Calculated properties

HSE gives MgTl2SiSe4 (space group I-42m) a calculated widest DOS gap near the Fermi level EF of 1.212 eV and a calculated occupied-unoccupied gap of 1.212 eV.

BEEF-vdW gives A15 Fe (space group Pm-3n) a magnetization M of 2.46 μB/atom. Experiment gives Fe (bcc, Im-3m) a saturation moment per atom of 2.18 μB (derived from saturation magnetisation).

r2SCAN+SOC predicts that NbRhPtPd (space group I-4m2) has a formation energy from the elements of -0.57 eV atom⁻¹.

LDA predicts that a (110)-oriented surface of Ti5Mo (space group P-1) (thickness t = 10.5 Å) has a workfunction of 3.46 eV.

GGA-PBEsol predicts that ZrNbBi (space group Fmmm) has a calculated energy band gap of 0.00 eV.

r²SCAN predicts that an Al-for-Ga substitution in Ti4GaN2 (space group Cmcm) (substituted fraction x = 1/6) has a mean density of states in a window of roughly ±0.4 eV centred on EF of 0.450 states/eV per atom.

GGA-PBEsol predicts that a Cd-for-Mg substitution in Mg2In9Ga (space group P4/mmm) (substituted fraction x = 1/4) has a substitutional energy of 0.38 eV.

r²SCAN gives Hf3Zr4TiN8 (space group R-3m) a mean density of states in a window of roughly ±0.4 eV centred on EF of 0.332 states/eV per atom.

r2SCAN+D3(BJ)-ATM gives a (10-11)-oriented surface of Ba3Sr2In4 (space group P-3m1) (thickness t = 18.4 Å) a workfunction of 2.27 eV.

GGA-PBEsol gives TaSnSe2 (space group P6_3/mmc) a formation energy from the elements of -0.67 eV atom⁻¹.

GGA-PBEsol predicts that a neutral F vacancy in ZrVO4F (space group C2/m) (28-atom supercell, referenced to the pure elements) has a defect formation energy of 3.97 eV.

GGA-PBEsol gives a Na-for-Hf substitution in zircon-type hafnium silicate (x_Na = 25%) a net μ_spin per cell of 3 μ_B and a largest atomic spin magnetic moment of 0.394 μ_B.

PBEsol+SOC gives B2 uranium antimonide a magnetization M of 1.28 μB/atom.

GGA-PBEsol predicts that a (100)-oriented surface of BaYBi (space group I4/mmm) (thickness t = 9.8 Å) has a workfunction of 2.88 eV.

r²SCAN gives N substituting for C in Ni3AuC (space group Pm-3m) (1 in 7) a lattice parameter along the a axis of 3.809 angstrom, an average distance from the dopant site to its 6 nearest neighbors of 1.918 angstrom and a change in average atomic volume of -0.077 %.

r²SCAN predicts that Sb substituting for Te (site 2 of 2) in Cd7S2Se3Te2 (space group Cm) (1 in 6) has a substitutional energy of 1.61 eV.

GGA-PBEsol gives Mo substituting for Fe in Nb2V3Fe (space group R-3m) (1 in 4) a mean density of states in a window of roughly ±0.4 eV centred on EF of 0.920 states/eV per atom.

SevenNet-0 (machine-learned potential) predicts that a neutral Pt vacancy (site 3 of 5) in Ti3MnPt12 (space group P4/mmm) (32-atom cell, from the pure elements) has a defect formation energy of 1.23 eV.

r2SCAN+D3(BJ) gives a Te-for-Se substitution in Zr2S3Se (space group C2/m) (substituted fraction x = 1/6) a lattice parameter along the a axis of 15.99 angstrom, a length of lattice vector b of 3.716 angstrom, a c of 12.56 angstrom, an average distance from the dopant site to its 3 nearest neighbors of 2.896 angstrom and a change in average atomic volume of 1.469 %.

GGA-PBEsol gives a (111)-oriented surface of Ni6Zn2C (space group Fm-3m) (thickness t = 4.2 Å) a workfunction of 5.20 eV.

HSE gives a Sb-for-Pt substitution in Tl2PtCl4Br2 (space group I4/mmm) (substituted fraction x = 1/4) a calculated widest DOS gap near the Fermi level EF of 1.061 eV, a calculated occupied-unoccupied gap of 0.701 eV, a net μ_spin per cell of 1 μ_B and a largest atomic spin magnetic moment of 0.196 μ_B.

AM05 gives Ta3MoC2 (space group P3m1) a mean density of states in a window of roughly ±0.4 eV centred on EF of 0.341 states/eV per atom.

HISS predicts that the (110) surface of NaCuC2 (space group P4/mmm) (13.1 Å film) has a calculated lowest direct bandgap of 2.759 eV.

rVV10 predicts that a 2D sheet of Mg2SeI2 (space group P-3m1) (N = 3 layers) has an energy of cleavage of 0.29 J/m2.

r²SCAN predicts that BeSiP2 (space group Pmn2_1) has a formation energy from the elements of -0.38 eV atom⁻¹.

TASK predicts that an Au-for-Cu substitution (site 1 of 2) in La3Cu2BiO8 (space group P4mm) (substituted fraction x = 1/4) has a mean density of states in a window of roughly ±0.4 eV centred on EF of 0.101 states/eV per atom, a net μ_spin per cell of 0.395 μ_B and a largest atomic spin magnetic moment of 0.133 μ_B.

HSEsol+SOC predicts that a (001)-oriented surface of InGaTe3 (space group P2_1/c) (thickness t = 11.0 Å) has a calculated energy band gap of 1.30 eV.

r²SCAN gives a (001)-oriented surface of Sr3ZnIn (space group Cmcm) (thickness t = 8.5 Å) a ⟨dNN⟩ of 3.382 angstrom, a separation of the film's two opposite outermost atomic planes of 5.777 angstrom and a minimum distance between any two atoms of 3.251 angstrom.

HSE predicts that the (100) surface of Ti2Ni2Sn (space group P42/mnm) (6.7 Å film) has a mean density of states in a window of roughly ±0.2 eV centred on EF of 0.519 states/eV per atom.

PET-OMAD-S (machine-learned potential) gives Cd3Hg2Se2Te3 (space group Cm) a formation energy from the elements of -0.32 eV atom⁻¹.

HSE gives BaMg2AgGa (space group I4mm) a mean density of states in a window of roughly ±0.4 eV centred on EF of 0.505 states/eV per atom.

GGA-PBEsol gives Ti4Rh4AsP3 (space group P-43m) a G_VRH of 63.49 GPa, a polycrystalline Young's modulus (Hill) of 170.9 GPa, a highest Gamma-point phonon wavenumber of the calculated cell of 346.0 cm⁻¹, an enthalpy of mixing ΔH_mix from the F-43m end members TiRhAs and TiRhP of 4.051 meV atom⁻¹, a VRH Poisson's ratio of 0.346 and a longitudinal sound velocity vl (polycrystalline) of 6.287 km/s.